Computed values

- Pt2Hf3Se10 (C2/m): HSE06+D3 volume per atom 24 Å³ per atom
- (100)-oriented IrRu3Hf4 surface (I4/mmm), t_film = 9.1 Å: DFT (PBEsol) E_surf 2.2 J/m2